First-principles data

Compound  Space group  Case  Theory  Remark  Result
Al2BiSbO8  #71  -  LDA  -  E_form -2.30 eV/atom
ScInAl2N4  #10  -  MS2  doubtful  effective mass of electrons 0.57 m₀
Ir2TiGa  Fm-3m  -  PET-OMat-S (machine-learned potential)  -  average volume per atom 14.7 Å³/atom
Hf2TiSe3Te3  #156  -  TM  -  mean density of states in a window of roughly ±0.2 eV centred on EF 0.266 states/eV per atom
MgHf2C  R3m  -  optB88-vdW  -  mean density of states in a window of roughly ±0.2 eV centred on EF 0.637 states/eV per atom; ⟨vF⟩ 3.183 10⁵ m/s; E − E(P63/mmc) 7.87 meV per atom
Ga3AlAsSb3  #25  biaxially strained by +2.4% in the (100) plane, cell otherwise fixed  r²SCAN  -  lowest zone-center optical phonon frequency (negative if imaginary) 58.37 cm-1
Rb2HfFBr5  #107  -  r2SCAN+D3(BJ)  -  lowest zone-center optical phonon frequency (negative if imaginary) -29.35 cm-1; average high-frequency dielectric constant 2.970; n_avg (long-wavelength limit, mean over directions) 1.723; birefringence Δn (ne − no) -0.078
RbCl2F  #123  ε_[100] = -0.5%, uniaxial  BEEF-vdW  -  average volume per atom 29.2 Å³/atom
Th2N2Se  #164  -  r²SCAN  -  E_form -2.21 eV/atom
RbTl2NbSe4  I-42m  at 3 GPa  PBEsol  -  average volume per atom 27.8 Å³/atom
Lu2CN2O2  #164  -  PBEsol  -  static dielectric constant 11.6
MgSn4Se5  #12  -  SevenNet-l3i5 (machine-learned potential)  without LO-TO splitting  highest phonon wavenumber at q = 0 (without LO–TO splitting) 188 cm-1
YCu2As2  #164  -  PET-OMat-S (machine-learned potential)  -  E_form -0.60 eV/atom
Mo2SSe2Te  #160  -  rVV10  -  direction-averaged hole mass mh (harmonic mean) 0.981 m₀; G_VRH 31.51 GPa; E_Hill 78.16 GPa; elastic tensor component C11 159.8 GPa; elastic tensor component C12 41.30 GPa
Au2ZnSiSe2S2  #5  -  optB86b-vdW  doubtful: this method may have relaxed the cell to another structure than the given one  average volume per atom 22.3 Å³/atom
SmYO2Br2  #74  under biaxial strain of +1% in the (001) plane  MACE-MPA-0+D3(BJ) (machine-learned potential)  -  average volume per atom 20.7 Å³/atom
CdMg3S2Te2  #6  -  LDA  without LO-TO splitting  highest phonon wavenumber at q = 0 (without LO–TO splitting) 356 cm-1
Si2CN4  #41  biaxially strained by +1% in the (001) plane, cell otherwise fixed  PBEsol  -  strain energy 3.708 meV per atom; mean in-plane stress (negative in compression) 4.417 GPa
Ag2SbS3  #44  -  MACE-MPA-0 (machine-learned potential)  without LO-TO splitting  highest phonon wavenumber at q = 0 (without LO–TO splitting) 303 cm-1
TaBTe  R-3m  -  r2SCAN+D3(BJ)  -  average volume per atom 16.7 Å³/atom
BaCa8P6  #148  -  MACE-MPA-0 (machine-learned potential)  -  compression modulus 42 GPa
polar orthorhombic zirconia  -  under biaxial strain of -1% in the (010) plane  PBEsol  -  strain energy 2.717 meV per atom; mean in-plane stress (negative in compression) -3.916 GPa
WPt2S2Se4  #156  -  rVV10  -  average volume per atom 21.3 Å³/atom
NaTlCu2Te2  #164  -  PBEsol  without LO-TO splitting  highest phonon wavenumber at q = 0 (without LO–TO splitting) 197 cm-1
Ti2VAu  Ama2  -  r²SCAN  -  E_form -0.30 eV/atom
TiTaW2Mo4  #123  -  optPBE-vdW  -  mean density of states in a window of roughly ±0.2 eV centred on EF 0.578 states/eV per atom
sodium gallium hydride  #216  -  HSE06  without LO-TO splitting  highest phonon wavenumber at q = 0 (without LO–TO splitting) 1902 cm-1
Zn3TeS2  I212121  -  r²SCAN  -  lattice parameter a 4.001 Å; lattice parameter b 6.723 Å; lattice parameter c 18.07 Å; mass density 5.300 g/cm³; average nearest-neighbor distance ⟨dNN⟩ 2.434 Å; minimum first-shell distance around Zn 2.382 Å
Ti6GaSb  #200  -  r²SCAN  -  average volume per atom 16.9 Å³/atom
Ag3Al  Pmm2  -  PBEsol  doubtful: the k-mesh, or the interpolation on it, may be too coarse  mean density of states in a window of roughly ±0.2 eV centred on EF 0.311 states/eV per atom
MoPt2Al  #123  -  HSE06  -  θD from elastic constants 363.1 K
HIrS2  R3m  -  TPSS  -  direction-averaged hole mass mh (harmonic mean) 0.989 m₀